First-principles data

We ran rev-vdW-DF2 on Mo3WS12 [Cm] and found that its enthalpy of formation is -0.37 eV per atom.

We ran HSE06+D3 on monoclinic CH₃F [P2₁/c] and found that its lattice parameter a is 3.928 angstrom, its length of lattice vector b is 7.482 angstrom, its c-axis length is 6.781 angstrom, its ρ_calc is 1.239 g/cc, its average nearest-neighbor distance ⟨dNN⟩ is 1.151 angstrom and its ∠(a, c) of the conventional cell is 113.7 deg.

In experiments on unstrained Cu2HgGeS4 (high-temperature orthorhombic, Pmn21), the band gap is 1.6 eV. We ran hybrid DFT (HSE06) on stannite Cu₂HgGeS₄ (-3% equibiaxial strain in (110)) and found that its calculated band gap is 1.11 eV.

We ran OFR2 on tetragonal BaHfSn₂O₆ [P4mm] (remark: doubtful) and found that its orientationally averaged effective hole mass (harmonic average) is 1.808 m_e.